First-principles data

Task: estimate the HSE06+D3 result for rhombohedral Sb2S2Se (R-3m) (-2.25% biaxial strain in the (0001) plane, other dimensions held).
Answer: average nearest-neighbour interatomic distance 2.689 Å, shortest Se–X distance (X in the first shell) 2.932 Å and longest Se–neighbour distance in the first coordination sphere 2.932 Å

Task: estimate the HSE06 result for VB4 (C2/m).
Answer: density of states within about 0.4 eV of the Fermi energy 0.251 states/eV per atom

Task: estimate the PBEsol result for trigonal Pd2RhAl3 (P-3m1).
Answer: ΔE_f -0.93 eV per atom

Task: estimate the r²SCAN result for Mg5S4Te (R3m).
Answer: conduction-band effective mass 0.27 m_e

Q: What does r²SCAN give for rhombohedral Mg3Ga2O6 (R3m) (-0.8% biaxial strain in the (0001) plane)?
A: The V/N is 10.9 A^3/atom.

Task: estimate the HISS+SOC result for Ba2SrGa2 (P-3m1).
Answer: V/N 39.0 A^3/atom

Q: What does HSE06 give for trigonal Ge5Si2C (P3m1)?
A: The density of states within about 0.2 eV of the Fermi energy is 0.048 states/eV per atom.

Q: What does PBEsol give for Co5Ti (Amm2)?
A: The density of states within about 0.4 eV of the Fermi energy is 1.226 states/eV per atom, the spin polarisation in the vicinity of the Fermi level is -30.68 %, the highest Gamma-point phonon wavenumber of the calculated cell is 301.6 1/cm and the largest local spin magnetic moment μ_spin is 1.240 Bohr magnetons.